Relaxed structures from a DFT study of the reaction SiH4* → SiH3* + H* on Si-terminated Mo3Si(110) precovered with 17.7 O per nm²

They can include metastable forms and reference structures, such as a clean host or a free molecule. Learned potentials proposed many of the starting structures, and made any amorphous part.

A slab (Mo48O24Si24), relaxed in rev-vdW-DF2 with the first 32 atoms held:
96
Lattice="11.9807 0 0 -3.9936 11.2955 0 0 0 25" pbc="T T F"
Si 5.99 0 6
Si 9.984 1.412 6
Si 1.997 2.824 6
Si 5.99 4.236 6
Si -1.997 5.648 6
Si 1.997 7.06 6
Si 5.99 8.472 6
Si -1.997 9.884 6
Mo 0.499 0.706 6.865
Mo 3.494 0.706 6.865
Mo -0.499 3.53 6.865
Mo 8.486 3.53 6.865
Mo 4.493 6.354 6.865
Mo 7.488 6.354 6.865
Mo 0.499 9.178 6.865
Mo 3.494 9.178 6.865
Mo 7.987 0.706 7.729
Mo 5.99 2.118 7.729
Mo 3.994 3.53 7.729
Mo 1.997 4.942 7.729
Mo 0 6.354 7.729
Mo -1.997 7.766 7.729
Mo 7.987 9.178 7.729
Mo 5.99 10.589 7.729
Mo 1.498 2.118 8.594
Mo 10.483 2.118 8.594
Mo 6.489 4.942 8.594
Mo 9.485 4.942 8.594
Mo 2.496 7.766 8.594
Mo 5.491 7.766 8.594
Mo -1.498 10.589 8.594
Mo 1.498 10.589 8.594
Si -0.013 4.277 9.328
Si 3.937 1.417 9.436
Si 7.946 2.811 9.439
Si 3.99 5.622 9.41
Si 4.017 9.916 9.404
Si 8.002 7.011 9.489
Si -0.031 8.476 9.451
Si 8.004 11.229 9.47
Mo 9.492 0.626 10.327
Mo 6.446 0.742 10.433
Mo 5.426 3.506 10.41
Mo 2.483 3.623 10.365
Mo 1.438 6.333 10.392
Mo -2.524 9.141 10.387
Mo 6.525 9.163 10.358
Mo -1.441 6.366 10.469
Mo 0.018 2.109 10.933
Mo 4.036 7.751 11.007
Mo 2.031 9.203 10.964
Mo 9.98 3.465 11.087
Mo -0.022 10.58 11.171
Mo 1.914 0.676 11.318
Mo 7.979 4.896 11.348
Mo 5.96 6.321 11.358
Mo 7.822 2.107 12.007
O 1.046 3.579 12.011
Mo 3.491 5.18 11.998
Mo 4.431 10.494 11.996
Mo 4.354 2.035 12.077
Mo 8.414 7.738 12.148
Mo -0.214 7.956 12.067
O -1.091 4.92 12.226
Mo 7.231 10.761 12.173
O 5.362 0.32 12.431
Mo 0.76 5.594 12.654
O 9.631 2.738 13.011
O 8.735 5.915 13
O 2.607 1.835 13.118
O 7.417 3.83 13.143
Si 5.792 3.868 13.063
O 6.675 7.256 13.131
Si -2.141 9.641 13.062
O -2.826 11.114 13.087
O 5.16 5.366 13.194
O -0.507 9.749 13.158
O 2.586 9.651 13.191
Si 2.911 7.982 13.266
Si 5.345 8.198 13.26
Si 11.068 1.996 13.398
O 7.697 0.618 13.454
Si 1.668 3.092 13.521
O 5.775 9.747 13.479
O 1.487 7.273 13.577
O -0.759 6.769 13.684
O 10.765 0.501 13.849
O 2.35 4.581 13.76
Si -1.846 5.51 13.8
O 5.029 2.689 13.866
O -2.972 8.527 13.899
Si 2.233 11.194 13.905
O 0.3 2.709 14.305
O 4.151 7.808 14.356
O 10.23 4.561 14.998
O 1.556 11.257 15.267
